Compound & Symmetry & System & Theory & Result & experiment \\
\hline
α-Sn2P2O7 & - & -1.5% biaxial strain in the (001) plane & PBEsol & lattice constant a 5.126 angstrom; b-axis lattice constant 9.563 angstrom; c 7.278 angstrom; calculated density 4.207 g cm⁻³; mean distance to the closest neighbouring atom 1.636 angstrom; shortest O–neighbor distance in the first coordination shell 1.520 angstrom & unstrained Sn2P2O7 (amorphous): density 4.009 g/cm³ (288.6 K) \\
CrS2 & P-3m1, #164 & +1.2% uniaxial strain along [1-100] & rev-vdW-DF2 & lattice constant a 3.334 angstrom; c 5.286 angstrom; calculated density 3.818 g cm⁻³; mean distance to the closest neighbouring atom 2.339 angstrom; shortest Cr–neighbor distance in the first coordination shell 2.339 angstrom; longest center-to-vertex distance in the Cr coordination polyhedron 2.347 angstrom & - \\
Sc5Cr2In4 & Pbam & - & PBE & lattice constant a 7.758 angstrom; b-axis lattice constant 17.98 angstrom; c 3.346 angstrom & - \\
HfSnO4 & P-4m2, #115 & at 5 GPa & PBEsol & lattice constant a 3.536 angstrom; c 5.229 angstrom; calculated density 9.176 g cm⁻³; mean distance to the closest neighbouring atom 2.031 angstrom & - \\
Cd2Mn2SeTe3 & Cm, #8 & +3% biaxial strain in the (001) plane & PBEsol & lattice constant a 14.99 angstrom; b-axis lattice constant 4.574 angstrom; c 7.436 angstrom; calculated density 5.318 g cm⁻³; mean distance to the closest neighbouring atom 2.648 angstrom; shortest Cd–neighbor distance in the first coordination shell 2.661 angstrom & - \\
KI & P63/mmc, #194 & - & PBE & lattice constant a 4.974 angstrom; c 8.686 angstrom; calculated density 2.963 g cm⁻³; mean distance to the closest neighbouring atom 3.600 angstrom; shortest I–neighbor distance in the first coordination shell 3.600 angstrom; longest center-to-vertex distance in the I coordination polyhedron 3.600 angstrom & KI (B1, Fm-3m): density 3.13 g/cm³ \\
AuBiTe2 & P3m1 & - & PBEsol & lattice constant a 4.588 angstrom; c 7.781 angstrom; calculated density 7.741 g cm⁻³; mean distance to the closest neighbouring atom 2.801 angstrom & - \\
Ni3AgCu2Bi2 & Pmm2, #25 & - & PBE & lattice constant a 4.240 angstrom; b-axis lattice constant 5.955 angstrom; c 5.160 angstrom; calculated density 10.57 g cm⁻³; mean distance to the closest neighbouring atom 2.631 angstrom; shortest Cu–neighbor distance in the first coordination shell 2.530 angstrom & - \\
Sr2CaWO6 & Fm-3m & at 8 GPa & PBEsol & lattice constant a 8.071 angstrom; calculated density 6.255 g cm⁻³; mean distance to the closest neighbouring atom 2.109 angstrom; shortest Sr–neighbor distance in the first coordination shell 2.856 angstrom; longest center-to-vertex distance in the Sr coordination polyhedron 2.856 angstrom; ΔV/V_0 -5.304 % & - \\
Ho12Mn2Pb3 & I4/mmm, #139 & - & PBE & lattice constant a 9.663 angstrom; c 10.04 angstrom & - \\
TaNb3As2P2 & Pmm2, #25 & - & r2SCAN & lattice constant a 3.388 angstrom; b-axis lattice constant 3.396 angstrom; c 11.61 angstrom; calculated density 8.344 g cm⁻³; mean distance to the closest neighbouring atom 2.567 angstrom; shortest P–neighbor distance in the first coordination shell 2.534 angstrom & - \\
TiSiO4 & P2, #3 & -1.6% uniaxial strain along [010] & PBEsol & lattice constant a 5.817 angstrom; b-axis lattice constant 5.245 angstrom; c 9.264 angstrom; calculated density 2.466 g cm⁻³; mean distance to the closest neighbouring atom 1.677 angstrom; shortest O–neighbor distance in the first coordination shell 1.626 angstrom & - \\